DFT results

We ran DFT (PBEsol) on ZrSiO4 (P-421m) and found that its enthalpy of formation is -3.0 eV atom⁻¹. Measurements on ZrSiO4 (phase not stated) find a formation enthalpy of -2033.4 kJ/mol (298 K).

We ran MACE-MPA-0 (machine-learned potential) on Pb2RuSnO6 (C2/m) and found that its enthalpy of formation is -1.3 eV atom⁻¹.

We ran DFT (PBE) on HfSiC2 (R3m) and found that its enthalpy of formation is 0.0 eV atom⁻¹.

We ran DFT (PBEsol) on orthorhombic BeSiN2 (Pna21) (remark: doubtful: it includes the strain energy of another functional's geometry) and found that its enthalpy of formation is -1.4 eV atom⁻¹.

We ran PBE+U on Na2Mn2O3 (P43212) and found that its enthalpy of formation is -1.8 eV atom⁻¹.

We ran DFT (PBE) on Sr2NbPbO6 (P4/mmm) and found that its enthalpy of formation is -2.2 eV atom⁻¹.

When ordered AlSb0.25As0.75 (P-43m) is calculated with LDA+SOC, the enthalpy of formation is -0.4 eV atom⁻¹.

When Ta4PBr (P4mm) is calculated with DFT-LDA (remark: doubtful: it includes the strain energy of another functional's geometry), the enthalpy of formation is -0.3 eV atom⁻¹.